| Formula | Space group | System | Method | Remark | Surface energy γ [J/m²] | measured |
|---|---|---|---|---|---|---|
| Al$_3$As$_2$P | P3m1 | (11-20) face, 7.9 Å film | r2SCAN+D3(BJ) | doubtful: it includes the strain energy of another functional's geometry | 1.03 | - |
| MoNbPd$_2$Si$_2$ | Pmn2$_1$ | (100) face, 3.7 Å film | PBE | - | 1.94 | - |
| TiVC2 | R-3m | (10-10) surface, 3.5 Å film | LDA | doubtful: it includes the strain energy of another functional's geometry | 3.54 | - |
| ordered In$_{0.5}$Ga$_{0.5}$Bi | P-4m2 | (001) face, 9.6 Å film | PBE+D3(BJ) | doubtful: it includes the strain energy of another functional's geometry | 0.47 | - |
| AgAl | P-6m2 | (11-20) face, 7.4 Å film | PBE | - | 0.81 | - |
| Al3As2Bi | I-4m2 | (100) surface, 6.2 Å film | PET-OMAD-S (machine-learned potential) | - | 0.62 | - |
| HfNiGeSi | Pmn21 | (100) surface, 5.8 Å film | PBEsol | - | 1.46 | - |
| LiNi2Sn | Fm-3m | (110) surface, 8.5 Å film | r²SCAN | - | 1.07 | - |
| CoMoNiSi$_3$ | R3m | (11-20) face, 5.7 Å film | PET-OMat-S (machine-learned potential) | - | 1.81 | - |
| IrAgSi2 | Pmn21 | (100) surface, 7.1 Å film | rev-vdW-DF2 | doubtful: it includes the strain energy of another functional's geometry | 1.05 | - |
| FeCoNi2B2 | Fmm2 | (110) surface, 3.6 Å film | SevenNet-0 (machine-learned potential) | - | 2.33 | - |
| AgLi$_2$Pb | F-43m | (110) face, 9.4 Å film | PBE | doubtful: it includes the strain energy of another functional's geometry | 0.56 | - |
| famatinite-type Cu$_3$SbSe$_4$ | - | (100) face, 8.6 Å film | r²SCAN | doubtful: it includes the strain energy of another functional's geometry | 0.61 | - |
| TiAl | C2/m | (010) surface, 7.3 Å film | PBEsol | - | 2.05 | - |
| fluorite-type PtSn$_2$ | Fm-3m | (111) face, 7.4 Å film | WC | - | 0.72 | - |
| LaYSc2O6 | Cm | (010) surface, 6.9 Å film | PBEsol | - | 1.20 | - |
| ordered Hf$_{0.5}$Ti$_{0.5}$O$_2$ | P-42$_1$m | (100) face, 4.7 Å film | LDA | - | 1.27 | - |
| RuB2 | Pmmn | (100) surface, 7.1 Å film | r²SCAN | - | 2.71 | - |
| CrB-type GeY | Cmcm | (110) face, 12.0 Å film | PBE | - | 1.49 | - |
| InPb4Te5 | I4/mmm | (100) surface, 4.5 Å film | r2SCAN+SOC | doubtful: it includes the strain energy of another functional's geometry | 0.18 | - |
| O$_2$Ti-II | - | (001) face, 7.3 Å film | PBE+U | - | 1.33 | O2Ti (rutile, P42/mnm): mean surface energy = 2.2 J/m² (anhydrous surface) |
| Ti2HfCN2 | Immm | (010) surface, 8.8 Å film | PBEsol | - | 1.55 | - |
| InGaN2 | R3m | (11-20) surface, 10.2 Å film | PBEsol | doubtful: it includes the strain energy of another functional's geometry | 1.49 | - |
| GaInO$_4$Zn | R3m | (11-20) face, 6.6 Å film | vdW-DF | doubtful: it includes the strain energy of another functional's geometry | 1.11 | - |
| Co$_2$Cu | P2/m | (001) face, 12.1 Å film | rev-vdW-DF2 | doubtful: it includes the strain energy of another functional's geometry | 1.94 | - |
| Ta2W2Mo | Cm | (010) surface, 9.0 Å film | r2SCAN+rVV10 | doubtful: it includes the strain energy of another functional's geometry | 3.40 | - |
| CaLa5 | C2/m | (010) surface, 5.6 Å film | PET-OMat-S (machine-learned potential) | - | 0.73 | - |
| MgNb$_2$O$_5$ | Cmcm | (001) face, 14.7 Å film | PBE | doubtful: it includes the strain energy of another functional's geometry | 0.46 | - |
| GaO$_3$Sc | R3c | (11-20) face, 10.3 Å film | LDA | doubtful: it includes the strain energy of another functional's geometry | 1.68 | - |
| stage-1 C$_6$Li | - | (10-10) face, 11.2 Å film | PBEsol | - | 4.07 | - |
| VNbS4 | Cmmm | (100) surface, 16.4 Å film | PBEsol | - | 0.47 | - |
| In2GaP2As | Imm2 | (100) surface, 4.2 Å film | MACE-MPA-0+D3(BJ) (machine-learned potential) | - | 0.69 | - |